DFT results

rev-vdW-DF2 run on BH2I* → BH2* + I* on Mo(111) (remark: this method missed its lab check; no saddle was found on the path; a reactant or product has no intact minimum) finished: peak energy of the proposed reaction pathway with respect to the gaseous reactant = -0.60 eV
RPBE//rev-vdW-DF2 run on SiH2Cl2* → SiHCl2* + H* on Ir(111) (remark: it probably has a faster way to split; no saddle, as the path falls straight to the products; a reactant or product has no intact minimum) finished: peak energy of the proposed reaction pathway with respect to the gaseous reactant = -0.14 eV
optB88-vdW//rev-vdW-DF2 run on reaction I2* → 2 I* on Al-terminated Al3Ti(110) (remark: the same calculation in rev-vdW-DF2 missed its lab check; no saddle, as the path falls straight to the products; a reactant or product has no intact minimum) finished: peak energy of the proposed reaction pathway with respect to the gaseous reactant = -2.71 eV
RPBE//rev-vdW-DF2 run on dissociation of SiClI3* into SiI3* and Cl* on the Si-terminated TiSi(210) surface (lattice parameters b < c < a) (remark: an earlier saddle may be higher; it probably has a faster way to split; no saddle was found on the path) finished: peak energy of the proposed reaction pathway with respect to the gaseous reactant = -0.21 eV
rev-vdW-DF2 run on the reaction MoF5* → MoF4* + F* on Si-terminated tetragonal MoSi2(112) precovered with 7.3 H per nm², 1.24 nm² cell (remark: this method missed its lab check on clean surfaces' barriers; the layer rearranges into a higher form than its reference, and a lower one may exist; no saddle, as the path falls straight to the products; further bonds break past the saddle) finished: peak energy of the proposed reaction pathway with respect to the gaseous reactant = -2.25 eV
RPBE//rev-vdW-DF2 run on SiH2Cl2* → SiHCl2* + H* on Co(0001) (remark: it probably has a faster way to split; no saddle was found on the path; a reactant or product has no intact minimum; further bonds break past the saddle) finished: peak energy of the proposed reaction pathway with respect to the gaseous reactant = 0.28 eV
RPBE//rev-vdW-DF2 run on the reaction HF* → F* + H* on N/Ti-terminated TiN(100) (remark: no saddle, as the path falls straight to the products; a reactant or product has no intact minimum) finished: peak energy of the proposed reaction pathway with respect to the gaseous reactant = -0.22 eV
RPBE//rev-vdW-DF2 run on reaction Ru(dmpd)2* → Ru(CH3C(CH)CHC(CH2)CH3)(dmpd)* + H* on Ru(0001), dmpd: 2,4-dimethylpentadienyl (remark: the barrier may be too low, as DFT didn't follow the whole path; no saddle, as the path falls straight to the products) finished: peak energy of the proposed reaction pathway with respect to the gaseous reactant = 1.52 eV